First-principles data

With PET-MAD-S 1.6 (machine-learned potential), we obtain for Sn3PbSeS3 (space group P4/mmm) a volume per atom of 26 A^3/atom.

Calculations on the (110) facet of CCr2NNb2 (space group P4mm, #99) (8.6 Å thick film) with GGA-PBEsol (remark: doubtful) yield a surface energy of 2.2 J m⁻².